monoclinic gallium sesquioxide, Mg_Ga defect, Wyckoff position 4i, 6-fold coordinated by O, average bond length 2.00 Å by DFT-HSE06 => magnesium displacement from the lattice site in the +1 charge state 0.11 angstrom